Simulation summary

| Formula | System | Functional | Remark | Length of the shortest oxygen–aluminum bond [Å] | Longest O–Al bond [Å] | Interatomic distance of the O-Zn bond (substrate to adsorbate) [Å] |
|---|---|---|---|---|---|---|
| a-Al2O3 functionalized with OH at 7.2 groups/nm² | surface O atom (bonded to 2 Al, and to Zn of the adsorbate; 2.2 Å below the adsorbate-free surface's top heavy atom) beside the adsorbed product of the step O-H* + ZnEt2 → O-ZnEt* + C2H6, surface concentration Γ = 0.90 nm⁻² | r2SCAN+rVV10 | one small patch, and a learned potential made the glass; the surface is metastable, as it has a lower form; the product may have lower forms | 1.78 | 1.83 | 1.98 |